DFT results

Mg4WTe3O16 [C2] by DFT (PBEsol) (remark: doubtful) => hole effective mass mh* harmonically averaged over directions 8.926 m0
Sr2RuAuZn6 [C2/m] by WC => density of states N(E) averaged over approximately EF ± 0.2 eV 0.472 states/eV per atom
C18H10I2N2 [P21/c] by rVV10 (remark: doubtful: two programs disagree under rVV10) => me* 3.32 m0
HfSSe, sheet by LDA+SOC => EA 5.24 eV
Ag2CuGeSe2Te2 [P1] by DFT (r2SCAN) => density of states N(E) averaged over approximately EF ± 0.4 eV 0.328 states/eV per atom
hcp Cu [P63/mmc], +3% biaxial strain in the (0001) plane by SCAN => density of states N(E) averaged over approximately EF ± 0.2 eV 0.309 states/eV per atom, mean Fermi speed 9.970 10⁵ m/s
In2Bi [Fm-3m] by DFT (PBEsol) => formation energy per atom 0.12 eV per atom
CdPb2SnS4 [C2/m] by PET-OMat-S (machine-learned potential) => G_Hill 20.61 GPa, VRH Young's modulus 54.81 GPa, Poisson's ratio (Hill) 0.330, speed of sound (longitudinal, polycrystalline) 3.552 km/s, polycrystalline shear wave velocity 1.791 km/s, θD^el 204.5 K
CsPbGeO3F [P-6m2] by WC => volume per atom 20.8 Å^3/atom
Ba4CuAgAu2O8 [I4/mmm], at 7.5 GPa by DFT (r2SCAN) => unit-cell parameter a 5.421 Å, lattice constant c 17.60 Å, crystallographic density Dx 7.979 g/cc, average distance from each atom to its closest neighbor 2.122 Å, shortest bond length from Au to its first coordination sphere 1.964 Å, first-shell Au bond distance (max.) 1.966 Å
Cs2TaOBr5 [I4mm], at 1.5 GPa by DFT (r2SCAN) => calculated minimum vertical band gap 2.205 eV
Pt5Ag [Cmmm] by DFT (r2SCAN) => volume per atom 15.6 Å^3/atom
TaNi2Al5 [I4/mmm] by SCAN+rVV10 (remark: doubtful: it includes the strain energy of another functional's geometry) => formation energy per atom -0.54 eV per atom
La2NiCdO6 [R3], R3 order with 43% unlike pairs by DFT (PBEsol) => volume per atom 12.7 Å^3/atom
TiTaMoIr [F-43m] by DFT (PBEsol) => stiffness matrix element C44 101.7 GPa, Poisson's ratio (Hill) 0.294, speed of sound (longitudinal, polycrystalline) 5.451 km/s, polycrystalline shear wave velocity 2.946 km/s, θD^el 393.6 K
Ca3Ag3SbP2 [P-6], lattice fixed to that of Ca3Ag3AsP2 by DFT (r2SCAN) (remark: without LO-TO splitting) => highest Γ-point phonon frequency 265 1/cm
La3Rh2CdGa2 [Amm2], lattice fixed to that of La3Rh2InGa2 by hybrid DFT (HSE06) => density of states N(E) averaged over approximately EF ± 0.2 eV 0.598 states/eV per atom
Ti8Ir [I4/mmm], P = 4 GPa by DFT (PBEsol) => calculated bandgap energy 0.00 eV
antimony [C2/m] by HSE06+D3(BJ) => compression modulus 50 GPa [measured: Sb (rhombohedral, R-3m): bulk modulus 38.2 GPa]
Ti3Co2Cu2 [I4/mmm], P = 3 GPa by DFT (r2SCAN) => calculated bandgap energy 0.00 eV
NaFeO3 [R-3] by SOGGA (remark: doubtful: it includes the strain energy of another functional's geometry) => formation energy per atom -1.35 eV per atom
Cs2PbHgCl6 [I4/mmm] by r2SCAN0 => calculated bandgap energy 3.12 eV
BaSr2SnO [P4/mmm] by DFT (r2SCAN) (remark: doubtful) => lattice constant c 5.351 Å, average Ba-site bond length (2 nearest neighbors) 2.676 Å
TiZnIn2 [P4/mmm] by hybrid DFT (HSE06) => formation energy per atom -0.15 eV per atom